trigonal Al3ScN4 (space group P3m1)
functional: TPSS
computed energy band gap: 3.14 eV

rhombohedral BeSiAs2 (space group R3m)
functional: LDA
enthalpy of formation: -0.13 eV per atom

Ge2Sc2Se2Te3 (space group Cm)
functional: optB88-vdW
remark: doubtful: it includes the strain energy of another functional's geometry
enthalpy of formation: -0.86 eV per atom

monoclinic Li3NaC2O6 (space group C2/m), at 12 gigapascals
functional: TPSS
computed lowest direct bandgap: 4.756 eV